{"formula": "SrBaSbI", "sg": "R3m, #160", "case": "(11-20) surface, 7.3 Å film", "xc": "LDA", "ionization energy [eV]": 2.99}
{"formula": "BiBaLi", "sg": "P4/nmm, #129", "case": "(1 0 0) surface, 7.5 Å film", "xc": "WC", "ionization energy [eV]": 2.61}
{"formula": "Ag2MgSiSSe3", "sg": "Cm, #8", "case": "(0 1 0) surface, 12.2 Å film", "xc": "HSE", "ionization energy [eV]": 6.27}
{"formula": "Ba2CaTeO6", "sg": "Fm-3m", "case": "(110) surface, 5.9 Å film", "xc": "r²SCAN", "ionization energy [eV]": 5.23}
{"formula": "SnPbSe2", "sg": "P4/nmm, #129", "case": "(1 0 1) surface, 8.0 Å film", "xc": "mBEEF", "ionization energy [eV]": 4.66}
{"formula": "ordered Mg0.5Zn0.5Sn2O3", "case": "two-dimensional (2D) nanosheet", "xc": "LDA+U", "remark": "doubtful", "ionization energy [eV]": 5.25}
{"formula": "ErSCl", "sg": "Pmmn, #59", "case": "two-dimensional (2D) nanosheet, 1 layer", "xc": "HSE06+D3(BJ)", "ionization energy [eV]": 7.42}
{"formula": "NiScLaS3", "sg": "P21/m, #11", "case": "(0 1 0) surface, 7.5 Å film", "xc": "r²SCAN", "ionization energy [eV]": 3.97}
{"formula": "ordered InAs0.2Sb0.8", "sg": "I-4, #82", "case": "(1 0 0) surface, 15.2 Å film", "xc": "r²SCAN", "ionization energy [eV]": 4.50}
{"formula": "In5N2As2Sb", "sg": "Cm, #8", "case": "(0 1 0) surface, 8.0 Å film", "xc": "HSE", "ionization energy [eV]": 5.21}
{"formula": "Ga6PAs5", "sg": "Cm, #8", "case": "(0 1 0) surface, 11.9 Å film", "xc": "PBEsol+D3(BJ)", "ionization energy [eV]": 4.98}
{"formula": "HfLi2Na2O4", "sg": "C2/m, #12", "case": "(0 0 1) surface, 6.1 Å film", "xc": "BEEF-vdW", "ionization energy [eV]": 4.50}